r2SCAN+rVV10 predicts that K/Nb co-doped perovskite BaTiO<sub>3</sub> (2 K_Ba + 2 Nb_Ti per 8 f.u.) (single quasirandom configuration, fully relaxed at zero pressure) (remark: not checked against measurements) has an energy relative to 0.75 perovskite BaTiO3 + 0.25 perovskite KNbO3 of 40.9 meV per formula unit.